We ran r2SCAN+SOC on the (0001) facet of hexagonal Ir (space group P6_3/mmc) (6.6 Å thick film) and found that its surface energy is 2.5 J m-2. We ran PET-OMat-S (machine-learned potential) on the (11-20) facet of C40 TiSi2 (space group P6_222) (8.6 Å thick film) and found that its surface energy is 1.7 J m-2. When the (100) facet of tetragonal Sc4GeS3 (space group I4/mmm) (7.8 Å thick film) is calculated with DFT (r2SCAN), the surface energy is 0.7 J m-2. We ran DFT (r2SCAN) on the (110) facet of tetragonal NbRu2Al (space group P4/mmm) (4.4 Å thick film) and found that its surface energy is 2.4 J m-2.